When Cs2AuAs in Cmcm, #63 ((001) biaxial strain, ε_∥ = +1.5%, ε_⊥ = 0) is calculated with AM05, the strain energy is 1.849 meV/atom and the mean in-plane stress (negative in compression) is 0.559 GPa.
When ZnCd4Se5 in R3m, #160 is calculated with PET-MAD-S 1.6 (machine-learned potential), the second-order elastic constant C44 is 14.65 GPa, the isotropic Poisson ratio (VRH) is 0.350, the speed of sound (longitudinal, polycrystalline) is 3.627 km s⁻¹, the aggregate shear-wave velocity V_S is 1.742 km s⁻¹ and the θ_D from the mean sound velocity is 192.9 K.
When InAl2GaN2Sb2 in Pm, #6 is calculated with PET-OMAD-S (machine-learned potential) (remark: without LO-TO splitting), the highest-frequency Γ mode without LO–TO splitting is 719 1/cm.
When GaAl4As3Sb2 in R3m, #160 is calculated with rVV10, the CBM effective mass is 0.08 m_e.
When hexagonal close-packed elemental ruthenium (uniaxial ε_[1-100] = +2%, ε_⊥ = 0) is calculated with DFT (r2SCAN) (remark: without LO-TO splitting), the highest-frequency Γ mode without LO–TO splitting is 251 1/cm.
We ran SG4 on AuIn in P4/nmm, #129 and found that its atomic volume is 20 A^3/atom.
We ran SevenNet-l3i5 (machine-learned potential) on strontium disulfide in Immm, #71 and found that its atomic volume is 27 A^3/atom.
We ran PET-MAD-S 1.6 (machine-learned potential) on In3Al3P5Bi in P3m1, #156 and found that its formation energy from the elements is -0.4 eV atom⁻¹.
When ZrTi2NbN4 in R3m is calculated with DFT-PBEsol, the atomic volume is 10 A^3/atom.
When SrAl in P63/mmc is calculated with DFT-PBEsol, the atomic volume is 36 A^3/atom.
When Cd2Zn2S3Te in P3m1, #156 is calculated with DFT-PBEsol, the second-order elastic constant C44 is 16.56 GPa, the isotropic Poisson ratio (VRH) is 0.348, the speed of sound (longitudinal, polycrystalline) is 4.098 km s⁻¹, the aggregate shear-wave velocity V_S is 1.979 km s⁻¹ and the θ_D from the mean sound velocity is 229.9 K.
We ran BEEF-vdW on C11b Cr2Al in I4/mmm, #139 and found that its wavenumber of the lowest-lying optical phonon at the Brillouin zone centre (negative if imaginary) is 229.2 1/cm.
We ran DFT (LDA) on Cu2NiSiSe4 in Fmm2 (remark: doubtful: it includes the strain energy of another functional's geometry) and found that its formation energy from the elements is -0.2 eV atom⁻¹.
When ZrCo3B in Pm-3m, #221 (fixed ZrRh3B cell) is calculated with MACE-MPA-0 (machine-learned potential), the wavenumber of the lowest-lying optical phonon at the Brillouin zone centre (negative if imaginary) is 89.71 1/cm.
We ran vdW-DF2 on Na2InGaTe4 in I-42m (remark: doubtful: the gap is so narrow that the bands may be crossed or inverted) and found that its theoretical smallest direct gap is 0.165 eV.
When magnesium gallium selenide in P-42m, #111 is calculated with DFT-PBEsol, the second-order elastic constant C33 is 50.48 GPa, the second-order elastic constant C44 is 21.88 GPa, the isotropic Poisson ratio (VRH) is 0.293, the speed of sound (longitudinal, polycrystalline) is 3.808 km s⁻¹, the aggregate shear-wave velocity V_S is 2.059 km s⁻¹ and the θ_D from the mean sound velocity is 234.5 K.